crystal, space group, method, energy offset between the first and second valence bands [eV]
SiCl3F, Pnma, r2SCAN+rVV10, 0.00
monoclinic Sr2CuReN4, P21/m, r2SCAN, 0.34
C6H4N4O2Zn, P212121, r2SCAN+rVV10, 0.00
tetragonal Zn2NF, I-42d, r2SCAN, 0.00
hexagonal AgF, P63/mcm, r2SCAN, 0.00
K3Na2SnAs3, Cmce, r2SCAN+rVV10, 0.00
RbErS2, R-3m, r2SCAN+rVV10, 0.00
trigonal Ba3Rh2H12, P-3m1, r2SCAN, 0.00
triclinic AgPd(BF4)F2, P1, r2SCAN, 0.14
tetragonal Fr2TlZrOF5, I4mm, r2SCAN, 0.66
TlP4N7, Pmn21, r2SCAN, 0.32
RbLi2BiCl6, R-3, r2SCAN+rVV10, 0.68
C6H4Au2Cl6N2S2, C2/c, r2SCAN+rVV10, 0.00
tetragonal BaSrTi2O6, I4mm, r2SCAN, 0.10
monoclinic NaZnAsSe3, P21/m, r2SCAN+rVV10, 0.16
half-Heusler HfCoAs, -, r2SCAN, 0.00